{"formula": "Sc2Zr3Ge4", "sg": "P21/c", "xc": "Meep, on r2SCAN", "wire-grid extinction ratio at 365 nm [dB]": 29.8, "wire-grid transmittance at 365 nm [%]": 65}
{"formula": "CaFe2O4-type O₄SrY₂", "xc": "r²SCAN", "lattice thermal conductivity in its best direction at 300 K by the Boltzmann equation in r2SCAN [W/(m K)]": 7.11}
{"formula": "Co9Ge4H2", "sg": "Fmm2", "case": "gap: HSE06, wavelength: 248, period: 100, width: 30, height: 150", "xc": "Meep, on r2SCAN", "wire-grid extinction ratio at 248 nm [dB]": 32.8, "wire-grid transmittance at 248 nm [%]": 44}
{"formula": "CsCu₃Se₄Ti", "sg": "#11", "xc": "Boltzmann equation in r2SCAN+rVV10", "share of the lattice thermal conductivity that is tunnelling between modes in r2SCAN with dispersion forces at 300 K [%]": 18.8, "ratio of the best direction's lattice thermal conductivity to the worst's at 300 K by the Boltzmann equation in r2SCAN": 2.80, "lattice thermal conductivity in its worst direction at 300 K by the Boltzmann equation in r2SCAN [W/(m K)]": 0.37, "mean width of the phonons, as a share of their frequency, in r2SCAN with dispersion forces at 300 K [%]": 7.1, "mean lattice thermal conductivity at 300 K by the Boltzmann equation in r2SCAN [W/(m K)]": 0.68}
{"formula": "Zr2Tc", "sg": "Cmcm", "xc": "r²SCAN", "net magnetic moment [μB/atom]": 0.00}
{"formula": "Li4MgAu", "sg": "P6/mmm", "case": "(11-20) surface", "xc": "r²SCAN", "work function [eV]": 3.45}
{"formula": "LiHfGe2", "sg": "P4/nmm", "xc": "r²SCAN", "calculated band gap [eV]": 0.00}
{"formula": "BiMg₃Pd₄", "sg": "#166", "xc": "r²SCAN", "bulk modulus [GPa]": 102}
{"formula": "Co₄Ga₃Ge", "sg": "#146", "case": "temperature: 300", "xc": "Boltzmann equation in r2SCAN", "remark": "without scattering by electrons or spins; metallic, and in good metals electrons carry most of the heat; the lattice part leaves out scattering by electrons, so may be too high", "mean lattice thermal conductivity at 300 K by the Boltzmann equation in r2SCAN [W/(m K)]": 3.19, "lattice thermal conductivity in its worst direction at 300 K by the Boltzmann equation in r2SCAN [W/(m K)]": 3.10, "ratio of the best direction's lattice thermal conductivity to the worst's at 300 K by the Boltzmann equation in r2SCAN": 1.08}
{"formula": "Ba₄O₉Ta₂", "sg": "#150", "case": "temperature: 300", "xc": "r²SCAN", "lattice thermal conductivity along c at 300 K by the Boltzmann equation in r2SCAN [W/(m K)]": 1.54, "rise in the lattice thermal conductivity in r2SCAN at 300 K with one isotope of each element [%]": 0.71}
{"formula": "AgPtRb", "sg": "#39", "xc": "r2SCAN+rVV10", "volume [Å³/atom]": 25.3}
{"formula": "Mo₄O₂₄P₅", "sg": "#9", "xc": "r2SCAN+rVV10", "remark": "the magnetic order is undecided", "net magnetic moment [μB/atom]": 0.03}
{"formula": "CaCu₃O₁₂Pt₄", "sg": "#204", "xc": "r²SCAN", "net magnetic moment [μB/atom]": 0.00}
{"formula": "Pd5GeSb", "sg": "P4/mmm", "case": "(001) surface", "xc": "r²SCAN", "surface energy [J/m2]": 1.27}
{"formula": "MgBeSe2", "sg": "I-42d", "case": "temperature: 300, mass of: Se, mass: 16.7", "xc": "Boltzmann equation in r2SCAN+rVV10, with Se's mass set to 16.7", "mean lattice thermal conductivity at 300 K by the Boltzmann equation in r2SCAN, with one element's mass changed [W/(m K)]": 20.31, "lattice thermal conductivity in its best direction at 300 K by the Boltzmann equation in r2SCAN, with one element's mass changed [W/(m K)]": 21.23, "lattice thermal conductivity in its worst direction at 300 K by the Boltzmann equation in r2SCAN, with one element's mass changed [W/(m K)]": 18.46, "ratio of the best direction's lattice thermal conductivity to the worst's at 300 K by the Boltzmann equation in r2SCAN, with one element's mass changed": 1.15, "mean lattice thermal conductivity with one isotope of each element at 300 K by the Boltzmann equation in r2SCAN, with one element's mass changed [W/(m K)]": 21.55, "mean width of the phonons, as a share of their frequency, at 300 K by the Boltzmann equation in r2SCAN, with one element's mass changed [%]": 0.62}
{"formula": "BaIn2Ge2", "sg": "P-3m1", "xc": "GGA-PBEsol", "formation energy [eV/atom]": -0.36}
{"formula": "Rb2AuI4", "sg": "Cmmm", "xc": "r²SCAN", "net magnetic moment [μB/atom]": 0.00}
{"formula": "Ca₃Zn", "sg": "#63", "xc": "r2SCAN, for the best-conducting or the mean polarisation", "energy of the lowest plasmon for the best-conducting or the mean polarisation [eV]": 3.90}
{"formula": "Ga₃IrY₃", "sg": "#63", "case": "wavelength: 633, thickness: 10", "xc": "r2SCAN, for the best-conducting or the mean polarisation", "remark": "above a zero of ε1 at 2.70 eV that is too damped to count", "energy of the lowest plasmon for the best-conducting or the mean polarisation [eV]": 14.50}
{"formula": "pyroxene-type BiGaO₃", "xc": "r²SCAN", "lattice thermal conductivity along a at 300 K by the Boltzmann equation in r2SCAN [W/(m K)]": 4.00, "lattice thermal conductivity along b at 300 K by the Boltzmann equation in r2SCAN [W/(m K)]": 3.07, "lattice thermal conductivity along c at 300 K by the Boltzmann equation in r2SCAN [W/(m K)]": 1.88, "free path beyond which half of the heat is carried at 300 K by the Boltzmann equation in r2SCAN [nm]": 12.7, "mean lattice thermal conductivity with one isotope of each element at 300 K by the Boltzmann equation in r2SCAN [W/(m K)]": 2.99, "share of the heat-carrying phonons' scattering that is by four-phonon collisions at 300 K by the Boltzmann equation in r2SCAN [%]": 12.5}
{"formula": "Nb₅W₃(110) slab", "sg": "#123", "xc": "r²SCAN", "work function [eV]": 4.60}
{"formula": "Al₃ReY₂", "sg": "#194", "xc": "r²SCAN", "volume [Å³/atom]": 19.5}
{"formula": "Ag₂CdSSiTe₃", "sg": "#8", "xc": "HSE06", "calculated band gap [eV]": 1.19}
{"formula": "GeSnTe₃", "sg": "#162", "xc": "r2SCAN+rVV10", "calculated band gap [eV]": 0.00}